First-principles data

formula  symmetry  system  functional  remark  result
tetragonal Au8Ge  I4/mmm  neutral Ge-on-Au antisite (next to 11 Au and 1 Ge), in the germanium-rich limit, using a cell of 27 atoms  r²SCAN  -  ΔEf 0.51 eV
tetragonal Sc2MoGa5  I4mm  neutral Mo-on-Ga antisite (10-fold site), supercell size: 32 atoms  r²SCAN  -  density of states within about 0.4 eV of the Fermi energy 0.382 states/eV per atom
tetragonal CaHf2Ir2  I4/mmm  (100) face, slab thickness = 6.6 Å  GGA-PBEsol  -  surface formation energy 1.75 J/m²
LaPdAgSn2  P4/nmm  (100) surface, 9.1 Å film  rMS-RPBEl  doubtful: it includes the strain energy of another functional's geometry  surface formation energy 0.96 J/m²